Compound	Case	Functional	Remark	Nitrogen binding energy (positive when bound, relative to the free atom) for E_F at the bottom of the conduction band of amorphous InGaZn4O7 [eV]
O vacancy with added N near the amorphous HfO2/amorphous InGaZn4O7 interface	z = 1.0 Å into amorphous HfO2, with z = 0 at interface 1	HSE06 hybrid DFT	one site in one model; the defect moves or rebonds away from this site; a lower structure may be missing; not checked against measurements	2.55